Calculations on the hydrogen-vacancy pair (Hᵢ–Va_Si) in 3C-SiC (3C polytype, charge 0, spin 3/2, about C3v symmetry, nucleus: C with 4 Si at 1.88 to 1.90 Å, 2.91 Å from the atom with the most spin, mean of 3 alike) with HSE06 (remark: a state with opposed spins is lower; not HSE06's ground state) yield a ¹³C hyperfine A-tensor eigenvalue closest to zero of 4.45 MHz, an A(¹³C) principal value (second largest in magnitude) of 4.50 MHz, a largest-magnitude principal value of the ¹³C hyperfine tensor of 9.40 MHz and a part of the ¹³C hyperfine constant a_iso due to core-electron spin polarization of -1.58 MHz.
With HSE06, we obtain for the hydrogen-vacancy pair (Hᵢ–Va_C) in diamond (C) (charge -1, spin 1, about C3v symmetry, nucleus: C with 4 C at 1.53 to 1.54 Å, 2.43 Å from the atom with the most spin, mean of 3 alike) a ¹³C hyperfine A-tensor eigenvalue closest to zero of 11.2 MHz, an A(¹³C) principal value (second largest in magnitude) of 11.4 MHz, a largest-magnitude principal value of the ¹³C hyperfine tensor of 16.8 MHz and a part of the ¹³C hyperfine constant a_iso due to core-electron spin polarization of -1.66 MHz.